Computed values

Task: estimate the DD-PBE0 on HSE06 geometries result for the (C_O + Va_O) complex in ferroelectric orthorhombic HfO2 (charge +3, spin 1/2, on the O site with 3 Hf at a mean 2.10 Å and the O site with 4 Hf at a mean 2.18 Å, about C1 symmetry, nucleus: Hf with 6 O at 2.03 to 2.22 Å and 1 C at 2.32 Å, 2.32 Å from the atom with the most spin) (remark: the electron may be partly the host's own; the isotropic part lacks core polarization).
Answer: isotropic ¹⁷⁷Hf hyperfine coupling a -11.7 MHz and axial ¹⁷⁷Hf hyperfine coupling b (A∥ = a + 2b) 2.23 MHz